Calculated properties

crystal, method, minimum adsorbate–surface Al–Ir distance [Å], shortest bond from adsorbate Al to surface Al [Å], minimum adsorbate–surface Cl–Al distance [Å], minimum adsorbate–surface Cl–Ir distance [Å], Al–C bond length in the adsorbate [Å], longest C-C bond length in the adsorbate [Å]
Al(CH3CH(CH2)CH3)Cl2 adsorbed on Al/Ir-terminated IrAl(110), rev-vdW-DF2, 2.45, 3.02, 2.46, 2.59, 1.98, 1.54